DFT results

We ran GGA-PBEsol on rhombohedral Y$_{2}$PtAl$_{3}$ (R$\bar{3}$m) and found that its compression modulus is 105 GPa.
We ran GGA-PBEsol on Ti2Mn2Ru (R-3m) and found that its compression modulus is 206 GPa.
We ran PET-OMAD-S+D3(BJ) (machine-learned potential) on rhombohedral ZnSb$_{2}$Te (R3m) and found that its compression modulus is 43 GPa.
When Cu6SnWS8 (F-43m) is calculated with GGA-PBEsol, the compression modulus is 67 GPa.